{"compound": "isolated neutral Zr–Tl atom pair", "system": "zero of energy at infinitely separated atoms, lowest electronic state obtained", "method": "scalar-relativistic LDA", "remark": "not checked against measurements", "interaction energy (0.8 Å apart) [eV]": 717.9, "interaction energy (0.9 Å apart) [eV]": 438.3, "interaction energy (1 Å apart) [eV]": 275.0}
{"compound": "isolated neutral Cr–Kr atom pair", "system": "zero of energy at infinitely separated atoms, lowest electronic state obtained", "method": "scalar-relativistic MP2", "remark": "not checked against measurements", "interaction energy (1.8 Å apart) [eV]": 5.564, "interaction energy (2 Å apart) [eV]": 2.543, "interaction energy (2.2 Å apart) [eV]": 1.190, "interaction energy (2.4 Å apart) [eV]": 0.587, "interaction energy (2.6 Å apart) [eV]": 0.310, "interaction energy (2.8 Å apart) [eV]": 0.172}
{"compound": "an isolated pair of neutral C and Ar atoms", "system": "lowest electronic state found, relative to the separate atoms", "method": "scalar-relativistic LDA", "remark": "not checked against measurements", "interaction energy (0.35 Å apart) [eV]": 760.8, "interaction energy (0.4 Å apart) [eV]": 545.0, "interaction energy (0.45 Å apart) [eV]": 404.4, "interaction energy (0.5 Å apart) [eV]": 310.1, "interaction energy (0.6 Å apart) [eV]": 195.2, "interaction energy (0.7 Å apart) [eV]": 120.7}
{"compound": "isolated neutral Mg–Cr atom pair", "system": "zero of energy at infinitely separated atoms, lowest electronic state obtained", "method": "scalar-relativistic Hartree-Fock", "remark": "not checked against measurements", "interaction energy (1 Å apart) [eV]": 67.29, "interaction energy (1.1 Å apart) [eV]": 44.36, "interaction energy (1.2 Å apart) [eV]": 29.64, "interaction energy (1.3 Å apart) [eV]": 20.38, "interaction energy (1.4 Å apart) [eV]": 14.44, "interaction energy (1.5 Å apart) [eV]": 10.50}